First-principles data

Al3AsP2 (space group P-4m2, #115) by SCAN+rVV10 → harmonic average of the effective mass of holes over crystal directions 0.353 m0